Simulation summary

At the DFT (PBE) level, a N dopant on an O site in normal spinel Zn$_2$SnO$_4$ (space group Fd$\bar{3}$m) (x_N = 12.5%) shows a total spin moment per cell of 1 μB and a maximum local spin moment of 0.448 μB. At the DFT (PBEsol) level, a P dopant on an O site (site 1 of 3) in monoclinic Ta$_2$O$_5$ (space group C2/m) (x_P = 5%) shows a total spin moment per cell of 1 μB and a maximum local spin moment of 0.336 μB. According to DFT (PBE), a neutral Cl-on-As antisite in Ca2AsCl (space group P3m1) (under +1.5% of biaxial strain in the (0001) plane (on the ordered crystal's own axes), 36-atom cell) (remark: doubtful: the moment doesn't fit the electron count, so bands are partly filled on this k-mesh) has a total spin moment per cell of 1.747 μB and a maximum local spin moment of 0.108 μB. According to DFT (r2SCAN), a neutral Sc vacancy in Sc3Al2GaN6 (space group R3) (24-atom cell) has a total spin moment per cell of 3 μB and a maximum local spin moment of 0.601 μB. According to PBE+D3(BJ), an In dopant on a Sn site in hexagonal SnMoS$_4$ (space group P$\bar{6}$m2) (x_In = 25%) (remark: doubtful) has a total spin moment per cell of 0.170 μB and a maximum local spin moment of 0.015 μB. At the DFT (r2SCAN) level, a Cu dopant on a Zn site in orthorhombic CdZn$_2$O$_3$ (space group Imm2) (sublattice concentration 1/10) shows a total spin moment per cell of 1 μB and a maximum local spin moment of 0.651 μB. At the DFT (PBEsol) level, Pb substituting for Cu in K5CuSb2 (space group R-3m) (under +1.2% of biaxial strain in the (0001) plane (on the ordered crystal's own axes), 14.3% Pb) shows a total spin moment per cell of 1 μB and a maximum local spin moment of 0.139 μB. According to DFT (PBE), a Ge dopant on a P site in cubic Al$_4$P$_3$N (space group P$\bar{4}$3m) (sublattice concentration 1/12) (remark: doubtful) has a total spin moment per cell of 0.969 μB. According to DFT (r2SCAN), a neutral Mg-on-Si antisite in rhombohedral Mg$_2$HfSiO$_6$ (space group R3) (calculated in a cell of 40 atoms) has a total spin moment per cell of 2 μB and a maximum local spin moment of 0.167 μB. At the rSCAN level, a neutral B-site vacancy in rhombohedral CsBe$_2$BO$_3$F$_2$ (space group R32) (calculated in a cell of 36 atoms) shows a total spin moment per cell of 3 μB and a maximum local spin moment of 0.755 μB. According to DFT (PBE), an Al dopant on a Zn site in orthorhombic ZnSiO$_3$ (space group Imm2) (x_Al = 16.7%) (remark: doubtful: the moment doesn't fit the electron count, so bands are partly filled on this k-mesh) has a total spin moment per cell of 0.843 μB and a maximum local spin moment of 0.143 μB. According to DFT (LDA), Cd substituting for Ga in ScGaO3 (space group R3c) (1 in 8) has a total spin moment per cell of 1 μB and a maximum local spin moment of 0.110 μB. At the DFT (PBEsol) level, a Br dopant on a S site (site 2 of 3) in a sheet of W$_2$MoS$_3$Se$_3$ (sublattice concentration 1/9) shows a total spin moment per cell of 1 μB and a maximum local spin moment of 0.320 μB. According to DFT (PBE), a Pb dopant on a K site in tetragonal KAlF$_4$ (space group I$\bar{4}$m2) (sublattice concentration 1/8) has a total spin moment per cell of 1 μB and a maximum local spin moment of 0.300 μB. At the DFT (LDA) level, a P dopant on a S site (site 2 of 2) in monoclinic Li$_2$In$_2$SeS$_3$ (space group C2) (x_P = 16.7%) shows a total spin moment per cell of 1 μB and a maximum local spin moment of 0.273 μB. According to DFT (PBE), a neutral Al-on-As antisite in zinc-blende AlAs (space group F-43m) (54-atom cell) (remark: doubtful) has a total spin moment per cell of 2 μB.